Simulation summary

| formula | symmetry | system | method | remark | result |
|---|---|---|---|---|---|
| LaSbTi2O6 | No. 146 | - | PBE | - | electronic density of states near the Fermi level (within about 0.2 eV) 0.383 states/eV per atom; spin polarization around the Fermi energy 87.33 %; maximum atom-resolved spin moment 0.891 Bohr magnetons |
| MgCdZn2S4 | No. 156 | - | PBE | without LO-TO splitting | top zone-centre optical mode 370 1/cm |
| SmPtSi3 | No. 107 | - | PBE | - | mean atomic volume 18.0 A^3/atom |
| YNi | No. 221 | - | PBEsol | - | heat of formation -0.36 eV per atom |
| MoSbBr | No. 187 | - | rev-vdW-DF2 | - | electronic density of states near the Fermi level (within about 0.2 eV) 1.080 states/eV per atom |
| SrCaTiZrO6 | No. 216 | - | PBE | - | calculated E_gap 2.42 eV |
| Pb2RuNbO6 | No. 123 | under 1.5 GPa pressure | optB88-vdW | - | electronic density of states near the Fermi level (within about 0.2 eV) 0.346 states/eV per atom; spin polarization around the Fermi energy -3.45 %; maximum atom-resolved spin moment 0.307 Bohr magnetons |
| GaAlNP | P3m1 | - | PW91 | - | heat of formation -0.49 eV per atom |
| SrSnHf2O6 | No. 123 | under 6 GPa pressure | HSE06@PBE | - | calculated lowest direct bandgap 4.170 eV |
| InGaN2 | No. 156 | - | PBEsol | - | θD from elastic constants 461.3 K |
| ZrTa2C3 | No. 164 | +3.6% equibiaxial strain in (0001) | PBEsol | - | electronic density of states near the Fermi level (within about 0.4 eV) 0.283 states/eV per atom; strain energy 50.53 meV/atom; average in-plane stress (σxx + σyy)/2 (tensile > 0) 19.25 GPa |
| Nb4WC5 | No. 166 | - | PBEsol | - | mean atomic volume 10.8 A^3/atom |